DFT results

MnAl2Te4 (space group P-42m, #111) was studied in r2SCAN+rVV10, where its largest spin moment within a sphere equals 4.35 μB.
ZrMn2BC (space group Cmcm, #63) was studied in r²SCAN, where its largest spin moment within a sphere equals 1.74 μB and its best other order less best altermagnet equals -63 meV per magnetic atom.
HfMnRh4Zn2 (space group P4/mmm, #123) was studied in r²SCAN, where its largest spin moment within a sphere equals 3.86 μB.
Within r²SCAN, Cr2MnFeAl2 (space group P4mm, #99) is found to have a largest spin moment within a sphere of 3.62 μB.
Ti2FeNiRh2Al2 (space group P-4m2, #115) was studied in r²SCAN, where its largest spin moment within a sphere equals 1.30 μB.
Within r²SCAN, ZrTi5Nb2 (space group Fmm2, #42) is found to have a largest spin moment within a sphere of 0.90 μB.